DFT results

crystal  space group  theory  result
Tl2(SH)Br  No. 11  r²SCAN+rVV10  ⟨q_Bader⟩(Tl) 0.62 e; ⟨q_Bader⟩(H) -0.03 e; ⟨q_Bader⟩(S) -0.55 e; ⟨q_Bader⟩(Br) -0.67 e
Sc2TiNiIr2Al3  No. 38  r²SCAN  abs(C_Q) for Ti 22.6 MHz; position of the highest-frequency peak in the titanium NQR spectrum 4.80 MHz; V_zz(Ni) 4.14 ×10²¹ V/m²; EFG asymmetry (Ni) 0.13; abs(C_Q) for Ni 16.2 MHz; position of the highest-frequency peak in the nickel NQR spectrum 8.14 MHz